Simulation summary

## AgCuAl2O4 [P-6m2, hexagonal]
DFT (r2SCAN) results
lattice thermal conductivity κa at 300 K from r2SCAN BTE calculations: 45.30 W m⁻¹ K⁻¹
b-axis lattice thermal conductivity at 300 K from the Boltzmann transport equation with r2SCAN: 45.30 W m⁻¹ K⁻¹
κL,c(300 K) from DFT (r2SCAN) + phonon BTE: 33.94 W m⁻¹ K⁻¹
phonon MFP at 50% of cumulative κL at 300 K from the Boltzmann transport equation with r2SCAN: 45.3 nm
mean κ_lat at 300 K with no phonon–isotope scattering (r2SCAN phonon BTE): 42.29 W m⁻¹ K⁻¹
r2SCAN BTE 4ph share of heat-carrying phonon scattering at T = 300 K: 8.2 %

## CuHg2InSe4 [Cm, monoclinic]
DFT (r2SCAN) results
remark: without scattering by electrons
lattice thermal conductivity κa at 300 K from r2SCAN BTE calculations: 0.65 W m⁻¹ K⁻¹
b-axis lattice thermal conductivity at 300 K from the Boltzmann transport equation with r2SCAN: 0.81 W m⁻¹ K⁻¹
κL,c(300 K) from DFT (r2SCAN) + phonon BTE: 0.68 W m⁻¹ K⁻¹
mean κ_lat at 300 K with no phonon–isotope scattering (r2SCAN phonon BTE): 0.71 W m⁻¹ K⁻¹
largest principal value of the r2SCAN BTE lattice thermal conductivity tensor at 300 K: 0.81 W m⁻¹ K⁻¹

## Mg2InSbO6 [R3, rhombohedral]
DFT (r2SCAN) results
lattice thermal conductivity κa at 300 K from r2SCAN BTE calculations: 11.20 W m⁻¹ K⁻¹
b-axis lattice thermal conductivity at 300 K from the Boltzmann transport equation with r2SCAN: 11.20 W m⁻¹ K⁻¹
κL,c(300 K) from DFT (r2SCAN) + phonon BTE: 12.30 W m⁻¹ K⁻¹
phonon MFP at 50% of cumulative κL at 300 K from the Boltzmann transport equation with r2SCAN: 79.0 nm
mean κ_lat at 300 K with no phonon–isotope scattering (r2SCAN phonon BTE): 11.63 W m⁻¹ K⁻¹
r2SCAN BTE 4ph share of heat-carrying phonon scattering at T = 300 K: 3.0 %

## ordered In0.5Al0.5N [Pna21, orthorhombic]
DFT (r2SCAN) results
lattice thermal conductivity κa at 300 K from r2SCAN BTE calculations: 49.84 W m⁻¹ K⁻¹
b-axis lattice thermal conductivity at 300 K from the Boltzmann transport equation with r2SCAN: 53.94 W m⁻¹ K⁻¹
κL,c(300 K) from DFT (r2SCAN) + phonon BTE: 52.63 W m⁻¹ K⁻¹
phonon MFP at 50% of cumulative κL at 300 K from the Boltzmann transport equation with r2SCAN: 600.9 nm
mean κ_lat at 300 K with no phonon–isotope scattering (r2SCAN phonon BTE): 52.39 W m⁻¹ K⁻¹
r2SCAN BTE 4ph share of heat-carrying phonon scattering at T = 300 K: 3.0 %

## zinc-blende InP [F-43m]
DFT (r2SCAN) results
lattice thermal conductivity κa at 300 K from r2SCAN BTE calculations: 74.32 W m⁻¹ K⁻¹
b-axis lattice thermal conductivity at 300 K from the Boltzmann transport equation with r2SCAN: 74.32 W m⁻¹ K⁻¹
κL,c(300 K) from DFT (r2SCAN) + phonon BTE: 74.32 W m⁻¹ K⁻¹
phonon MFP at 50% of cumulative κL at 300 K from the Boltzmann transport equation with r2SCAN: 733.0 nm
mean κ_lat at 300 K with no phonon–isotope scattering (r2SCAN phonon BTE): 75.02 W m⁻¹ K⁻¹
r2SCAN BTE 4ph share of heat-carrying phonon scattering at T = 300 K: 32.2 %
experiment: thermal conductivity = 68 W/(m K) (zincblende, 298 K), thermal conductivity = 70 W/(m K) (zincblende, 298 K)

## trirutile zinc antimonate
DFT (r2SCAN) results
lattice thermal conductivity κa at 300 K from r2SCAN BTE calculations: 18.92 W m⁻¹ K⁻¹
b-axis lattice thermal conductivity at 300 K from the Boltzmann transport equation with r2SCAN: 18.92 W m⁻¹ K⁻¹
κL,c(300 K) from DFT (r2SCAN) + phonon BTE: 19.93 W m⁻¹ K⁻¹
phonon MFP at 50% of cumulative κL at 300 K from the Boltzmann transport equation with r2SCAN: 71.9 nm
mean κ_lat at 300 K with no phonon–isotope scattering (r2SCAN phonon BTE): 19.76 W m⁻¹ K⁻¹
r2SCAN BTE 4ph share of heat-carrying phonon scattering at T = 300 K: 5.8 %

## ordered MgSe0.5S0.5 [P-4m2, tetragonal]
r2SCAN+rVV10 results
lattice thermal conductivity κa at 300 K from r2SCAN BTE calculations: 21.15 W m⁻¹ K⁻¹
b-axis lattice thermal conductivity at 300 K from the Boltzmann transport equation with r2SCAN: 21.15 W m⁻¹ K⁻¹
κL,c(300 K) from DFT (r2SCAN) + phonon BTE: 16.52 W m⁻¹ K⁻¹
phonon MFP at 50% of cumulative κL at 300 K from the Boltzmann transport equation with r2SCAN: 95.6 nm
mean κ_lat at 300 K with no phonon–isotope scattering (r2SCAN phonon BTE): 20.99 W m⁻¹ K⁻¹
r2SCAN BTE 4ph share of heat-carrying phonon scattering at T = 300 K: 11.1 %

## YCrB4 [Pbam, orthorhombic]
DFT (r2SCAN) results
remark: without scattering by electrons or spins
lattice thermal conductivity κa at 300 K from r2SCAN BTE calculations: 49.25 W m⁻¹ K⁻¹
b-axis lattice thermal conductivity at 300 K from the Boltzmann transport equation with r2SCAN: 46.53 W m⁻¹ K⁻¹
κL,c(300 K) from DFT (r2SCAN) + phonon BTE: 58.63 W m⁻¹ K⁻¹
mean κ_lat at 300 K with no phonon–isotope scattering (r2SCAN phonon BTE): 53.23 W m⁻¹ K⁻¹
largest principal value of the r2SCAN BTE lattice thermal conductivity tensor at 300 K: 58.63 W m⁻¹ K⁻¹

## CuZn2AlS4 [I-42m, tetragonal]
DFT (r2SCAN) results
lattice thermal conductivity κa at 300 K from r2SCAN BTE calculations: 12.13 W m⁻¹ K⁻¹
b-axis lattice thermal conductivity at 300 K from the Boltzmann transport equation with r2SCAN: 12.13 W m⁻¹ K⁻¹
κL,c(300 K) from DFT (r2SCAN) + phonon BTE: 12.28 W m⁻¹ K⁻¹
phonon MFP at 50% of cumulative κL at 300 K from the Boltzmann transport equation with r2SCAN: 270.4 nm
mean κ_lat at 300 K with no phonon–isotope scattering (r2SCAN phonon BTE): 12.33 W m⁻¹ K⁻¹
r2SCAN BTE 4ph share of heat-carrying phonon scattering at T = 300 K: 13.8 %

## SrGeSe2 [Pmc21, orthorhombic]
DFT (r2SCAN) results
lattice thermal conductivity κa at 300 K from r2SCAN BTE calculations: 2.52 W m⁻¹ K⁻¹
b-axis lattice thermal conductivity at 300 K from the Boltzmann transport equation with r2SCAN: 1.85 W m⁻¹ K⁻¹
κL,c(300 K) from DFT (r2SCAN) + phonon BTE: 1.27 W m⁻¹ K⁻¹
phonon MFP at 50% of cumulative κL at 300 K from the Boltzmann transport equation with r2SCAN: 11.0 nm
mean κ_lat at 300 K with no phonon–isotope scattering (r2SCAN phonon BTE): 1.91 W m⁻¹ K⁻¹
r2SCAN BTE 4ph share of heat-carrying phonon scattering at T = 300 K: 8.0 %

## BaMg2(AsO4)2 [R-3, rhombohedral]
DFT (r2SCAN) results
lattice thermal conductivity κa at 300 K from r2SCAN BTE calculations: 4.25 W m⁻¹ K⁻¹
b-axis lattice thermal conductivity at 300 K from the Boltzmann transport equation with r2SCAN: 4.25 W m⁻¹ K⁻¹
κL,c(300 K) from DFT (r2SCAN) + phonon BTE: 1.66 W m⁻¹ K⁻¹
phonon MFP at 50% of cumulative κL at 300 K from the Boltzmann transport equation with r2SCAN: 11.7 nm
mean κ_lat at 300 K with no phonon–isotope scattering (r2SCAN phonon BTE): 3.41 W m⁻¹ K⁻¹
r2SCAN BTE 4ph share of heat-carrying phonon scattering at T = 300 K: 9.3 %

## CdZn2O3 [Cc]
DFT (r2SCAN) results
lattice thermal conductivity κa at 300 K from r2SCAN BTE calculations: 10.89 W m⁻¹ K⁻¹
b-axis lattice thermal conductivity at 300 K from the Boltzmann transport equation with r2SCAN: 9.17 W m⁻¹ K⁻¹
κL,c(300 K) from DFT (r2SCAN) + phonon BTE: 10.58 W m⁻¹ K⁻¹
phonon MFP at 50% of cumulative κL at 300 K from the Boltzmann transport equation with r2SCAN: 59.1 nm
mean κ_lat at 300 K with no phonon–isotope scattering (r2SCAN phonon BTE): 10.57 W m⁻¹ K⁻¹
r2SCAN BTE 4ph share of heat-carrying phonon scattering at T = 300 K: 11.4 %

## SrY2S4 [Pnma, orthorhombic]
DFT (r2SCAN) results
lattice thermal conductivity κa at 300 K from r2SCAN BTE calculations: 1.47 W m⁻¹ K⁻¹
b-axis lattice thermal conductivity at 300 K from the Boltzmann transport equation with r2SCAN: 3.96 W m⁻¹ K⁻¹
κL,c(300 K) from DFT (r2SCAN) + phonon BTE: 2.06 W m⁻¹ K⁻¹
phonon MFP at 50% of cumulative κL at 300 K from the Boltzmann transport equation with r2SCAN: 24.2 nm
mean κ_lat at 300 K with no phonon–isotope scattering (r2SCAN phonon BTE): 2.51 W m⁻¹ K⁻¹
r2SCAN BTE 4ph share of heat-carrying phonon scattering at T = 300 K: 10.0 %

## Y3PdO [Cmcm, orthorhombic]
DFT (r2SCAN) results
remark: without scattering by electrons; metallic, and in good metals electrons carry most of the heat; the lattice part leaves out scattering by electrons, so may be too high
lattice thermal conductivity κa at 300 K from r2SCAN BTE calculations: 2.60 W m⁻¹ K⁻¹
b-axis lattice thermal conductivity at 300 K from the Boltzmann transport equation with r2SCAN: 1.69 W m⁻¹ K⁻¹
κL,c(300 K) from DFT (r2SCAN) + phonon BTE: 2.01 W m⁻¹ K⁻¹
mean κ_lat at 300 K with no phonon–isotope scattering (r2SCAN phonon BTE): 2.11 W m⁻¹ K⁻¹
largest principal value of the r2SCAN BTE lattice thermal conductivity tensor at 300 K: 2.60 W m⁻¹ K⁻¹

## Cu2MgSiS4 [Pmn21, orthorhombic]
DFT (r2SCAN) results
lattice thermal conductivity κa at 300 K from r2SCAN BTE calculations: 5.33 W m⁻¹ K⁻¹
b-axis lattice thermal conductivity at 300 K from the Boltzmann transport equation with r2SCAN: 4.15 W m⁻¹ K⁻¹
κL,c(300 K) from DFT (r2SCAN) + phonon BTE: 4.91 W m⁻¹ K⁻¹
phonon MFP at 50% of cumulative κL at 300 K from the Boltzmann transport equation with r2SCAN: 134.9 nm
mean κ_lat at 300 K with no phonon–isotope scattering (r2SCAN phonon BTE): 4.82 W m⁻¹ K⁻¹
r2SCAN BTE 4ph share of heat-carrying phonon scattering at T = 300 K: 11.7 %

## Th3WN6 [Cmc21, orthorhombic]
DFT (r2SCAN) results
lattice thermal conductivity κa at 300 K from r2SCAN BTE calculations: 5.17 W m⁻¹ K⁻¹
b-axis lattice thermal conductivity at 300 K from the Boltzmann transport equation with r2SCAN: 3.85 W m⁻¹ K⁻¹
κL,c(300 K) from DFT (r2SCAN) + phonon BTE: 6.57 W m⁻¹ K⁻¹
phonon MFP at 50% of cumulative κL at 300 K from the Boltzmann transport equation with r2SCAN: 79.0 nm
mean κ_lat at 300 K with no phonon–isotope scattering (r2SCAN phonon BTE): 5.20 W m⁻¹ K⁻¹
r2SCAN BTE 4ph share of heat-carrying phonon scattering at T = 300 K: 4.6 %

## LiScS2 [R-3m, rhombohedral]
DFT (r2SCAN) results
lattice thermal conductivity κa at 300 K from r2SCAN BTE calculations: 6.84 W m⁻¹ K⁻¹
b-axis lattice thermal conductivity at 300 K from the Boltzmann transport equation with r2SCAN: 6.84 W m⁻¹ K⁻¹
κL,c(300 K) from DFT (r2SCAN) + phonon BTE: 2.46 W m⁻¹ K⁻¹
phonon MFP at 50% of cumulative κL at 300 K from the Boltzmann transport equation with r2SCAN: 14.3 nm
mean κ_lat at 300 K with no phonon–isotope scattering (r2SCAN phonon BTE): 5.41 W m⁻¹ K⁻¹
r2SCAN BTE 4ph share of heat-carrying phonon scattering at T = 300 K: 18.0 %

## La6WO12 [R-3, rhombohedral]
DFT (r2SCAN) results
lattice thermal conductivity κa at 300 K from r2SCAN BTE calculations: 3.36 W m⁻¹ K⁻¹
b-axis lattice thermal conductivity at 300 K from the Boltzmann transport equation with r2SCAN: 3.36 W m⁻¹ K⁻¹
κL,c(300 K) from DFT (r2SCAN) + phonon BTE: 4.44 W m⁻¹ K⁻¹
phonon MFP at 50% of cumulative κL at 300 K from the Boltzmann transport equation with r2SCAN: 33.8 nm
mean κ_lat at 300 K with no phonon–isotope scattering (r2SCAN phonon BTE): 3.72 W m⁻¹ K⁻¹
r2SCAN BTE 4ph share of heat-carrying phonon scattering at T = 300 K: 6.1 %

## ScAl(BO3)2 [R-3, rhombohedral]
DFT (r2SCAN) results
lattice thermal conductivity κa at 300 K from r2SCAN BTE calculations: 22.80 W m⁻¹ K⁻¹
b-axis lattice thermal conductivity at 300 K from the Boltzmann transport equation with r2SCAN: 22.80 W m⁻¹ K⁻¹
κL,c(300 K) from DFT (r2SCAN) + phonon BTE: 19.79 W m⁻¹ K⁻¹
phonon MFP at 50% of cumulative κL at 300 K from the Boltzmann transport equation with r2SCAN: 44.6 nm
mean κ_lat at 300 K with no phonon–isotope scattering (r2SCAN phonon BTE): 22.00 W m⁻¹ K⁻¹
r2SCAN BTE 4ph share of heat-carrying phonon scattering at T = 300 K: 3.1 %

## LiAlTe2 [I-42d]
DFT (r2SCAN) results
lattice thermal conductivity κa at 300 K from r2SCAN BTE calculations: 6.39 W m⁻¹ K⁻¹
b-axis lattice thermal conductivity at 300 K from the Boltzmann transport equation with r2SCAN: 6.39 W m⁻¹ K⁻¹
κL,c(300 K) from DFT (r2SCAN) + phonon BTE: 8.60 W m⁻¹ K⁻¹
phonon MFP at 50% of cumulative κL at 300 K from the Boltzmann transport equation with r2SCAN: 112.1 nm
mean κ_lat at 300 K with no phonon–isotope scattering (r2SCAN phonon BTE): 7.44 W m⁻¹ K⁻¹
r2SCAN BTE 4ph share of heat-carrying phonon scattering at T = 300 K: 14.4 %

## Zn2SnSiN4 [Pmn21, orthorhombic]
DFT (r2SCAN) results
lattice thermal conductivity κa at 300 K from r2SCAN BTE calculations: 40.30 W m⁻¹ K⁻¹
b-axis lattice thermal conductivity at 300 K from the Boltzmann transport equation with r2SCAN: 32.26 W m⁻¹ K⁻¹
κL,c(300 K) from DFT (r2SCAN) + phonon BTE: 41.16 W m⁻¹ K⁻¹
phonon MFP at 50% of cumulative κL at 300 K from the Boltzmann transport equation with r2SCAN: 380.5 nm
mean κ_lat at 300 K with no phonon–isotope scattering (r2SCAN phonon BTE): 41.04 W m⁻¹ K⁻¹
r2SCAN BTE 4ph share of heat-carrying phonon scattering at T = 300 K: 3.8 %

## ScInTe2 [R-3m, rhombohedral]
r2SCAN+rVV10 results
remark: without scattering by electrons
lattice thermal conductivity κa at 300 K from r2SCAN BTE calculations: 1.59 W m⁻¹ K⁻¹
b-axis lattice thermal conductivity at 300 K from the Boltzmann transport equation with r2SCAN: 1.59 W m⁻¹ K⁻¹
κL,c(300 K) from DFT (r2SCAN) + phonon BTE: 1.07 W m⁻¹ K⁻¹
mean κ_lat at 300 K with no phonon–isotope scattering (r2SCAN phonon BTE): 1.42 W m⁻¹ K⁻¹
largest principal value of the r2SCAN BTE lattice thermal conductivity tensor at 300 K: 1.59 W m⁻¹ K⁻¹

## Mg2Sn2AsP3 [C2, monoclinic]
r2SCAN+rVV10 results
lattice thermal conductivity κa at 300 K from r2SCAN BTE calculations: 15.72 W m⁻¹ K⁻¹
b-axis lattice thermal conductivity at 300 K from the Boltzmann transport equation with r2SCAN: 12.76 W m⁻¹ K⁻¹
κL,c(300 K) from DFT (r2SCAN) + phonon BTE: 13.90 W m⁻¹ K⁻¹
phonon MFP at 50% of cumulative κL at 300 K from the Boltzmann transport equation with r2SCAN: 214.9 nm
mean κ_lat at 300 K with no phonon–isotope scattering (r2SCAN phonon BTE): 14.78 W m⁻¹ K⁻¹
r2SCAN BTE 4ph share of heat-carrying phonon scattering at T = 300 K: 8.0 %

## ZnInAlS4 [I-4]
DFT (r2SCAN) results
lattice thermal conductivity κa at 300 K from r2SCAN BTE calculations: 9.69 W m⁻¹ K⁻¹
b-axis lattice thermal conductivity at 300 K from the Boltzmann transport equation with r2SCAN: 9.69 W m⁻¹ K⁻¹
κL,c(300 K) from DFT (r2SCAN) + phonon BTE: 11.12 W m⁻¹ K⁻¹
phonon MFP at 50% of cumulative κL at 300 K from the Boltzmann transport equation with r2SCAN: 154.3 nm
mean κ_lat at 300 K with no phonon–isotope scattering (r2SCAN phonon BTE): 10.30 W m⁻¹ K⁻¹
r2SCAN BTE 4ph share of heat-carrying phonon scattering at T = 300 K: 9.0 %

## CsK2SnTe3 [P21/c, monoclinic]
r2SCAN+rVV10 results
lattice thermal conductivity κa at 300 K from r2SCAN BTE calculations: 0.20 W m⁻¹ K⁻¹
b-axis lattice thermal conductivity at 300 K from the Boltzmann transport equation with r2SCAN: 0.22 W m⁻¹ K⁻¹
κL,c(300 K) from DFT (r2SCAN) + phonon BTE: 0.22 W m⁻¹ K⁻¹
phonon MFP at 50% of cumulative κL at 300 K from the Boltzmann transport equation with r2SCAN: 6.3 nm
mean κ_lat at 300 K with no phonon–isotope scattering (r2SCAN phonon BTE): 0.22 W m⁻¹ K⁻¹
r2SCAN BTE 4ph share of heat-carrying phonon scattering at T = 300 K: 23.0 %

## CrPSe3 [C2/m, monoclinic]
r2SCAN+rVV10 results
remark: without scattering by spins
lattice thermal conductivity κa at 300 K from r2SCAN BTE calculations: 1.51 W m⁻¹ K⁻¹
b-axis lattice thermal conductivity at 300 K from the Boltzmann transport equation with r2SCAN: 3.78 W m⁻¹ K⁻¹
κL,c(300 K) from DFT (r2SCAN) + phonon BTE: 3.81 W m⁻¹ K⁻¹
mean κ_lat at 300 K with no phonon–isotope scattering (r2SCAN phonon BTE): 2.85 W m⁻¹ K⁻¹
largest principal value of the r2SCAN BTE lattice thermal conductivity tensor at 300 K: 3.82 W m⁻¹ K⁻¹

## BaIn2Sb4 [Pnma, orthorhombic]
r2SCAN+rVV10 results
lattice thermal conductivity κa at 300 K from r2SCAN BTE calculations: 0.86 W m⁻¹ K⁻¹
b-axis lattice thermal conductivity at 300 K from the Boltzmann transport equation with r2SCAN: 1.60 W m⁻¹ K⁻¹
κL,c(300 K) from DFT (r2SCAN) + phonon BTE: 0.62 W m⁻¹ K⁻¹
phonon MFP at 50% of cumulative κL at 300 K from the Boltzmann transport equation with r2SCAN: 24.9 nm
mean κ_lat at 300 K with no phonon–isotope scattering (r2SCAN phonon BTE): 1.03 W m⁻¹ K⁻¹
r2SCAN BTE 4ph share of heat-carrying phonon scattering at T = 300 K: 9.0 %
experiment: thermal conductivity = 1.7 W/(m K) (298 K, total, ingot sample, p-type), thermal conductivity = 1.7 W/(m K) (polycrystal, 298 K, ingot sample, total, approximate)

## AgScO2 [P63/mmc, hexagonal]
DFT (r2SCAN) results
lattice thermal conductivity κa at 300 K from r2SCAN BTE calculations: 20.76 W m⁻¹ K⁻¹
b-axis lattice thermal conductivity at 300 K from the Boltzmann transport equation with r2SCAN: 20.76 W m⁻¹ K⁻¹
κL,c(300 K) from DFT (r2SCAN) + phonon BTE: 33.60 W m⁻¹ K⁻¹
phonon MFP at 50% of cumulative κL at 300 K from the Boltzmann transport equation with r2SCAN: 54.3 nm
mean κ_lat at 300 K with no phonon–isotope scattering (r2SCAN phonon BTE): 25.17 W m⁻¹ K⁻¹
r2SCAN BTE 4ph share of heat-carrying phonon scattering at T = 300 K: 12.8 %

## β-cadmium(II) oxalate
DFT (r2SCAN) results
lattice thermal conductivity κa at 300 K from r2SCAN BTE calculations: 2.79 W m⁻¹ K⁻¹
b-axis lattice thermal conductivity at 300 K from the Boltzmann transport equation with r2SCAN: 2.26 W m⁻¹ K⁻¹
κL,c(300 K) from DFT (r2SCAN) + phonon BTE: 3.54 W m⁻¹ K⁻¹
phonon MFP at 50% of cumulative κL at 300 K from the Boltzmann transport equation with r2SCAN: 19.4 nm
mean κ_lat at 300 K with no phonon–isotope scattering (r2SCAN phonon BTE): 3.53 W m⁻¹ K⁻¹
r2SCAN BTE 4ph share of heat-carrying phonon scattering at T = 300 K: 16.4 %

## MgBeSi2Sb4 [I-4, tetragonal]
DFT (r2SCAN) results
lattice thermal conductivity κa at 300 K from r2SCAN BTE calculations: 23.07 W m⁻¹ K⁻¹
b-axis lattice thermal conductivity at 300 K from the Boltzmann transport equation with r2SCAN: 23.07 W m⁻¹ K⁻¹
κL,c(300 K) from DFT (r2SCAN) + phonon BTE: 21.07 W m⁻¹ K⁻¹
phonon MFP at 50% of cumulative κL at 300 K from the Boltzmann transport equation with r2SCAN: 238.8 nm
mean κ_lat at 300 K with no phonon–isotope scattering (r2SCAN phonon BTE): 23.03 W m⁻¹ K⁻¹
r2SCAN BTE 4ph share of heat-carrying phonon scattering at T = 300 K: 14.0 %

## Zn2Ge2AsP3 [C2, monoclinic]
r2SCAN+rVV10 results
lattice thermal conductivity κa at 300 K from r2SCAN BTE calculations: 28.35 W m⁻¹ K⁻¹
b-axis lattice thermal conductivity at 300 K from the Boltzmann transport equation with r2SCAN: 26.65 W m⁻¹ K⁻¹
κL,c(300 K) from DFT (r2SCAN) + phonon BTE: 30.69 W m⁻¹ K⁻¹
phonon MFP at 50% of cumulative κL at 300 K from the Boltzmann transport equation with r2SCAN: 374.6 nm
mean κ_lat at 300 K with no phonon–isotope scattering (r2SCAN phonon BTE): 30.52 W m⁻¹ K⁻¹
r2SCAN BTE 4ph share of heat-carrying phonon scattering at T = 300 K: 7.6 %

## rhombohedral Lu6MoO12 [R-3]
DFT (r2SCAN) results
lattice thermal conductivity κa at 300 K from r2SCAN BTE calculations: 2.82 W m⁻¹ K⁻¹
b-axis lattice thermal conductivity at 300 K from the Boltzmann transport equation with r2SCAN: 2.82 W m⁻¹ K⁻¹
κL,c(300 K) from DFT (r2SCAN) + phonon BTE: 3.86 W m⁻¹ K⁻¹
phonon MFP at 50% of cumulative κL at 300 K from the Boltzmann transport equation with r2SCAN: 34.3 nm
mean κ_lat at 300 K with no phonon–isotope scattering (r2SCAN phonon BTE): 3.17 W m⁻¹ K⁻¹
r2SCAN BTE 4ph share of heat-carrying phonon scattering at T = 300 K: 21.8 %